Calculated properties

r2SCAN on HSE06 geometries gives B-site Mn (Mn_B) in zinc-blende boron nitride (charge +1, spin 1/2, about D2d symmetry, nucleus: Mn with 4 N at 1.75 Å, part of the defect and with the most spin) (remark: not checked against measurements) a ⁵⁵Mn NQCC (eQV_zz/h) of 92.4 MHz.
binary-encounter-Bethe (BEB) theory on Hartree-Fock orbitals with an ωB97M-V threshold predicts that gaseous SiCl2(NHtBu) (name: (tert-butylamido)dichlorosilicon) (remark: this method missed its lab check) has a peak total electron-impact ionisation cross-section of 21.1 Å².
r2SCAN+rVV10 predicts that a surface O atom (bonded to Si, and to Ge of the adsorbate; level with the adsorbate-free surface's top heavy atom; one of 2 alike) beside the adsorbed product of the step O-H* + O-GeCl3* → (O)2GeCl2* + HCl (earlier: GeCl4 binds at O-H and loses Cl as HCl) on a-SiO2 functionalized with OH at 4.1 groups/nm² (coverage 0.69 per nm²) (remark: one small patch, and a learned potential made the glass; the surface is metastable, as it has a lower form; the product may have lower forms) has a bond length d(O-Si) of 1.61 Å and a surface–adsorbate O–Ge bond length of 1.74 Å.
rev-vdW-DF2 predicts that the NiCl adsorbate on the NiAl(110) slab with mixed Al–Ni termination and a pre-existing adlayer of 7.5 CH3 units per nm² (0.94 nm² cell) (remark: this method missed its lab check on clean surfaces; the layer rearranges into a lower form than its reference; an adsorbed state may be short-lived) has a formation energy relative to Ni(s), HCl(g) and H2(g) of -0.53 eV and a ΔΔE_ads vs. clean surface (positive = weaker binding) of -0.05 eV.
transition-state theory on r2SCAN+rVV10 gives the ligand transfer O* + CF4 → O-CF3* + F*, which hands F to a top In atom (originally bonded to 5 O) on bare bixbyite In2O3(111) surface (1.78 nm² cell) (remark: not checked against measurements; the ligand ends on another atom) a log10 r (r in s⁻¹ per free site) from the gas phase at 1 Torr, 150 °C of -22.4, a log10 r (r in s⁻¹ per free site) from the gas phase at 1 Torr, 250 °C of -17.7, a log10 r (r in s⁻¹ per free site) from the gas phase at 1 Torr, 350 °C of -14.4, a log10 of the unimolecular rate constant in s⁻¹ at 150 °C, adsorbed state to transition state of -16.4, a log10 of the unimolecular rate constant in s⁻¹ at 250 °C, adsorbed state to transition state of -11.0 and a log10 of the unimolecular rate constant in s⁻¹ at 350 °C, adsorbed state to transition state of -7.4.
HSE06 on r2SCAN geometries gives an In atom (bonded to 5 O at 2.01 to 2.21 Å) in non-crystalline In–Ga–Zn oxide with [In]:[Ga]:[Zn] = 3:1:1 (defect-free, quenched sample 6) (remark: such values missed their lab check, which had only other elements; a learned potential made the glass; the sign means little, as η is near 1) a ¹¹⁵In quadrupolar coupling constant C_Q of 258 MHz.
ωB97M-V with measured sublimation enthalpies gives the reaction MoH2Cp2(g) + 10 O2(g) → Mo(s) + 10 CO2(g) + 6 H2(g) (remark: this method missed its lab check) a heat of reaction at 298 K (ΔH) of -42.78 eV.
PBEsol on r2SCAN geometries gives amorphous W4N with one W atom replaced by P (mean over sites) (remark: not checked against measurements; a learned potential made the glass; sites were chosen for an easy hop of the host's atom) an Eb(solute–V_W), neighbouring pair, positive for attraction of 0.22 eV, a barrier to jump into a neighbouring W vacancy of 0.45 eV and a Q − Q_self for the vacancy hop, with W as the self-diffusing atom (barrier difference less binding) of -0.50 eV.
G0W0@ωB97X-D3(BJ)//ωB97X-D3(BJ) predicts that gaseous ZnMe2(PMe3) (name: dimethyl(trimethylphosphine)zinc) (remark: not checked against measurements) has a BE of occupied level 2 (levels counted from the highest, degeneracies grouped) of 8.5 eV, a BE of occupied level 3 (levels counted from the highest, degeneracies grouped) of 11.2 eV, a BE of occupied level 4 (levels counted from the highest, degeneracies grouped) of 12.4 eV, a BE of occupied level 5 (levels counted from the highest, degeneracies grouped) of 12.5 eV, a BE of occupied level 6 (levels counted from the highest, degeneracies grouped) of 12.8 eV and a BE of occupied level 7 (levels counted from the highest, degeneracies grouped) of 14.2 eV.
r2SCAN molecular dynamics predicts that the recoil ejection of Ti from the surface of initially bare TiN(100), then modified (added O: 8.4 per nm²) (kick along the outward normal to the Ti atom, which has 1 Ti-N and 4 Ti-O bonds to the surface and lies 0.25 Å below the highest atom, 0.71 nm² cell at 0 K, one trajectory after a recoil of 19.31 eV) has an instantaneous Ek of Ti in the surface-normal direction at 6.19 fs of 17.78 eV, an instantaneous Ek of Ti in the surface-normal direction at 12.76 fs of 15.25 eV, an instantaneous Ek of Ti in the surface-normal direction at 18.77 fs of 11.87 eV, an instantaneous Ek of Ti in the surface-normal direction at 27.25 fs of 7.92 eV, an instantaneous Ek of Ti in the surface-normal direction at 37.78 fs of 5.13 eV and an instantaneous Ek of Ti in the surface-normal direction at 48.25 fs of 3.91 eV.
HSE06 on r2SCAN geometries gives an In atom (bonded to 5 O; 2.73 Å from the defect) at interstitial H (charge -1; as a hydroxyl; nearest metals Zn at 2.7 Å, In at 2.7 Å, In at 3.1 Å, Zn at 3.2 Å and Ga at 3.3 Å) in amorphous In-Ga-Zn oxide (In:Ga:Zn = 1:4:1) (remark: such values missed their lab check, which had only other elements; a learned potential made the glass; metals trap two of the electrons, and in HSE06 such forms are almost never as stable as charge +1) a ¹¹⁵In quadrupolar coupling constant C_Q of -129 MHz.
PBEsol ΔSCF on r2SCAN+rVV10 geometries predicts that a C atom (bonded to H, 2 C and Pt; one of 3 alike) of intact adsorbed Pt(MeCp)Me3 on non-crystalline Al2O3 carrying 7.2 fluorine atoms per nm² of surface (coverage 0.90 per nm²) (remark: its lab check passed, but had no case like this; one small patch, and a learned potential made the glass; the surface is metastable, as it has a lower form) has a C 1s binding energy (referenced to the vacuum level of the adsorbate-free surface, calibrated to one measured line) of 290.86 eV.
r2SCAN predicts that an O atom (bonded to 2 In, 1 Ga and 1 Zn; 2.64 Å from the defect) at an O vacancy (charge 0; the missing O was bonded to 1 In, 1 Ga and 2 Zn; nearest metals Ga at 1.4 Å, Zn at 1.6 Å, Zn at 1.7 Å, In at 2.7 Å and Zn at 3.3 Å) in non-crystalline In–Ga–Zn oxide with [In]:[Ga]:[Zn] = 5:1:6 (remark: not checked against measurements; a learned potential made the glass; with the core hole its sign may differ) has an O 1s XPS binding energy shift (initial-state approximation) referenced to the mean of all O sites in the defect-free film of 0.20 eV and an initial-state O 1s core-level binding energy shift relative to the same atom in the defect-free structure of -0.10 eV.
r2SCAN on HSE06 geometries gives Si-site Co (Co_Si) in 3C-silicon carbide (F-43m, No. 216) (3C polytype, charge -2, spin 3/2, about Td symmetry, nucleus: C with 3 Si at 1.82 Å and 1 Co at 2.02 Å, 2.02 Å from the atom with the most spin, mean of 4 alike) (remark: in a test radical the isotropic part was over 25% off the all-electron value) an isotropic ¹³C hyperfine coupling constant of 0.26 MHz and a dipolar part of the ¹³C hyperfine interaction, (A∥ − A_iso)/2 of 2.56 MHz.
RPBE on r2SCAN geometries predicts that dissolved Mn in TiSi2 (titanium disilicide) (Cmcm, No. 63) (rich limits set by the pure elements or spontaneous vacancies, ignoring other compounds) (remark: the same calculation in r2SCAN missed its lab check; this route is in doubt) has an equilibrium activation energy Q for diffusion via Ti vacancies in the Ti-rich limit, measured from its lowest-energy site of 8.48 eV and a Si-rich equilibrium activation enthalpy of diffusion via V_Ti, with its most stable site as the zero of energy of 5.17 eV.
HSE06 on r2SCAN geometries predicts that an O atom (bonded to 1 Ga and 2 Zn; 3.38 Å from the defect) at an O vacancy (charge 0; the missing O was bonded to 1 Ga and 3 Zn; nearest metals Zn at 1.4 Å, Ga at 1.7 Å, Zn at 1.9 Å, Zn at 2.4 Å and Zn at 3.4 Å) in amorphous oxide of Ga and Zn in the atomic ratio 1:2 (remark: such values missed their lab check; a learned potential made the glass) has an oxygen-17 quadrupolar coupling C_Q of 4.97 MHz.
HSE06 on r2SCAN geometries gives a Zn atom (bonded to 4 O; 2.69 Å from the defect) at an O vacancy holding one H (charge +1; as H on metal; the missing O was bonded to 1 Ga and 3 Zn; nearest metals Zn at 2.0 Å, Zn at 2.2 Å, Ga at 2.3 Å, Zn at 2.7 Å and Zn at 3.3 Å) in amorphous In-Ga-Zn oxide (In:Ga:Zn = 2:1:2) (remark: such values missed their lab check; a learned potential made the glass) a ⁶⁷Zn quadrupolar coupling constant C_Q of -30.9 MHz.
G0W0@ωB97X-D3(BJ)//ωB97X-D3(BJ) predicts that gaseous GeOCl2 (name: dichlorooxogermanium) has a BE of occupied level 1 (levels counted from the highest, degeneracies grouped) of 11.2 eV, a BE of occupied level 2 (levels counted from the highest, degeneracies grouped) of 11.5 eV, a BE of occupied level 3 (levels counted from the highest, degeneracies grouped) of 12.8 eV, a BE of occupied level 4 (levels counted from the highest, degeneracies grouped) of 12.9 eV, a BE of occupied level 5 (levels counted from the highest, degeneracies grouped) of 13.2 eV and a BE of occupied level 6 (levels counted from the highest, degeneracies grouped) of 14.0 eV.
DD-PBE0 on HSE06 geometries gives Hf-site Nb (Nb_Hf) in m-hafnium oxide (charge 0, spin 1/2, about C1 symmetry, nucleus: O with 1 Nb at 2.04 Å and 2 Hf at 2.04 to 2.14 Å, 2.04 Å from the atom with the most spin) an isotropic part of the ¹⁷O hyperfine tensor of 2.39 MHz, a ¹⁷O dipolar hyperfine coupling T (A∥ = a_iso + 2T) of -3.97 MHz, a ¹⁷O nuclear quadrupole coupling e²Qq/h of -1.46 MHz and an integrated spin magnetization in the atom's Voronoi volume of 0.033 electrons.
r2SCAN+rVV10 on r2SCAN geometries gives cleavage through a sheet of Os on Ru sites in the (0001) plane of Ru (P63/mmc) (3.95 Os per nm² or 1 per 4 primitive cells of the plane, neutral cell, cut between atomic planes 2.13 Å apart) (remark: not checked against measurements) a W_sep(with Os) − W_sep(pure) per Os atom for rigid cleavage of 0.12 eV, a maximum traction under rigid separation (estimated at the r2SCAN peak-traction opening) of 42.9 GPa and a relative shift of the maximum traction from the pure-crystal value, estimated at the opening of maximum traction in r2SCAN of 2.1 %.
r2SCAN gives a Ga atom (bonded to 5 O; 2.80 Å from the defect) at interstitial H (charge -1; as a hydroxyl; nearest metals Ga at 2.4 Å, Ga at 2.5 Å, Ga at 2.7 Å, Ga at 2.8 Å and In at 3.2 Å) in amorphous oxide of In and Ga in the atomic ratio 1:2 (remark: not checked against measurements; a learned potential made the glass; it may ionize in a larger cell; metals trap two of the electrons, and in HSE06 such forms are almost never as stable as charge +1; without the cell's charged background, about 0.2 eV higher per unit of positive charge; with the core hole its sign may differ) a Ga 1s XPS binding energy shift (initial-state approximation) referenced to the mean of all Ga sites in the defect-free film of -0.03 eV and an initial-state Ga 1s core-level binding energy shift relative to the same atom in the defect-free structure of 0.13 eV.
r2SCAN predicts that Na diffusion via vacancies in RuSi (ruthenium monosilicide) (Pm-3m, No. 221) (on Ru's site, paired with a vacancy of Ru) (remark: not checked against measurements) has a binding energy of the solute–vacancy pair (positive values mean binding) of 0.26 eV.
rev-vdW-DF2 predicts that the reaction HfCl4(g) + 5/2 SiHCl3(g) + 3/2 H2(g) → HfSi(s) + 3/2 SiCl4(g) + 11/2 HCl(g) (remark: this method missed its lab check, putting depositions too far uphill) has a ZPE-uncorrected reaction energy (electronic energies only) of 5.04 eV, a thermodynamic driving force as ΔG of reaction at 200 °C, each gas at 1 bar of 3.93 eV, a thermodynamic driving force as ΔG of reaction at 300 °C, each gas at 1 bar of 3.71 eV and a thermodynamic driving force as ΔG of reaction at 400 °C, each gas at 1 bar of 3.48 eV.
HSE06 ΔSCF on r2SCAN geometries predicts that an O atom (neighbours In at 2.10 Å (which has 5 O), In at 2.11 Å (6 O), In at 2.19 Å (6 O); 2.38 Å from the defect) at interstitial H (charge -1; as H on metal; nearest metals In at 1.8 Å, In at 2.1 Å, In at 2.8 Å, In at 3.1 Å and In at 3.2 Å) in amorphous In-Zn oxide (In:Zn = 5:1) (remark: not checked against measurements; a learned potential made the glass; usually not the lowest form at this charge; without the cell's charged background, about 0.2 eV higher per unit of positive charge) has an O 1s core-level binding energy shift relative to the O average in the defect-free film of -1.03 eV.